Simulation summary

| crystal | space group | system | functional | remark | result | lab value |
|---|---|---|---|---|---|---|
| Cd3SSeTe | P63mc, hexagonal | - | PET-OMAD-S (machine-learned potential) | - | average volume per atom 28.9 Å³/atom | - |
| ZrInSn | Cmcm | (001) surface, 6.2 Å film | r²SCAN | - | mean nearest-neighbour distance 2.968 Å; vertical distance between the film's topmost and bottommost nuclei 4.367 Å; minimum interatomic distance 2.898 Å | - |
| MgSr5 | R32, rhombohedral | - | PET-OMAD-S (machine-learned potential) | - | ΔE_f 0.04 eV per atom | - |
| Al4ZnNi2Hf | I4/mmm, tetragonal | - | optB88-vdW | - | electronic density of states near the Fermi level (within about 0.4 eV) 0.378 states/eV per atom | - |
| Ti4SnTe8 | I-4m2 | - | HSE03 | - | maximum site-projected spin moment 0.909 μ_B | - |
| ordered LiTa0.5Nb0.5O3 | Pmm2, orthorhombic | phosphorus-for-oxygen substitution (P_O) (next to 1 Nb), 1/18 substitution | HSE | doubtful: a missing or small moment may come from starting with too little spin, or none | calculated widest band gap in the vicinity of the Fermi level 0.866 eV; calculated E_gap (HOMO-LUMO) 0.000 eV; cell spin magnetic moment 0.000 μ_B; maximum site-projected spin moment 0.000 μ_B | - |
| Bi4Pb7Se13 | P-1, triclinic | neutral selenium vacancy (V_Se) (site 7 of 7), 48-atom simulation cell | HSE | - | calculated widest band gap in the vicinity of the Fermi level 0.579 eV; calculated E_gap (HOMO-LUMO) 0.579 eV | undoped Bi4Pb7Se13 (monoclinic, C2/m): band gap 0.29 eV |
| Ag3Ca3As2Sb | P-62m, hexagonal | - | PET-OMat-S (machine-learned potential) | - | average volume per atom 23.0 Å³/atom | - |
| CuRhScSi2 | I-4m2, tetragonal | - | HSE03 | - | electronic density of states near the Fermi level (within about 0.4 eV) 0.476 states/eV per atom | - |
| Bi3InS6 | Cmc21 | neutral Bi-on-In antisite, 40-atom cell, from the pure elements | MACE-MPA-0+D3(BJ) (machine-learned potential) | - | defect formation enthalpy ΔH_f 1.01 eV | - |
| magnesium pyrovanadate | C2/m, monoclinic | neutral oxygen vacancy (Vac_O) (4-fold site), vs. pure elements, 33 atoms/cell | WC | doubtful: it includes the strain energy of another functional's geometry | defect formation enthalpy ΔH_f 4.73 eV | - |
| CoFeZr4 | I422, tetragonal | molybdenum-for-zirconium substitution (Mo_Zr), 1/16 substitution | PET-OMat-S (machine-learned potential) | - | ΔE_sub 0.61 eV | - |
| PtCoNi6 | P-6m2, hexagonal | - | MACE-MPA-0 (machine-learned potential) | - | ΔE_f 0.00 eV per atom | - |
| RuLi2Na2O4 | C2/m, monoclinic | mercury-for-lithium substitution (Hg_Li), 1/6 substitution | HISS | not the ground state; doubtful | calculated widest band gap in the vicinity of the Fermi level 1.485 eV | - |
| B1 potassium bromide | - | (001)-oriented surface, film 16.4 angstroms in thickness | SCAN | - | ionization potential 6.25 eV | KBr (Fm-3m): ionisation energy 8.37 eV (photoelectric threshold) |
| In3Mg2 | R-3m, rhombohedral | neutral indium on the magnesium site (In_Mg), In-rich case, periodic cell with 35 atoms | GGA-PBEsol | doubtful: it relaxed to a cell whose proportions differ from the given one's by over 8% | defect formation enthalpy ΔH_f 0.00 eV | - |
| Sn4Au2Pd | C2/m, monoclinic | - | GGA-PBEsol | - | lowest zone-center optical phonon frequency (negative if imaginary) 39.37 cm^-1 | - |
| Sn2Ag5 | P-1, triclinic | - | WC | - | electronic density of states near the Fermi level (within about 0.4 eV) 0.311 states/eV per atom | - |
| Pd5MnMg4 | P4/mmm, tetragonal | (110)-oriented surface, film 6.4 angstroms in thickness | HSE | not the ground state; doubtful | electronic density of states near the Fermi level (within about 0.2 eV) 0.417 states/eV per atom | - |
| Mn2Ag13Bi6O18 | R3m | far pair | LDA | doubtful: it includes the strain energy of another functional's geometry | pair binding energy (negative = bound) 1.896 eV | - |
| In5P4As | I-4 | - | AM05 | - | conduction-band effective mass 0.04 m_0 | - |
| L10 manganese aluminum | - | palladium-for-aluminum substitution (Pd_Al), 1/16 substitution | GGA-PBEsol | - | ΔE_sub 0.43 eV | - |
| BiLi2RbCl6 | R-3, rhombohedral | - | MACE-MPA-0 (machine-learned potential) | - | ΔE_f -1.66 eV per atom | - |
| ordered Sn0.125Ge0.25Si0.625 | Pmm2, orthorhombic | carbon-for-germanium substitution (C_Ge) (site 2 of 2), 1/8 substitution | HSE | doubtful: it includes the strain energy of another functional's geometry | ΔE_sub 1.92 eV | - |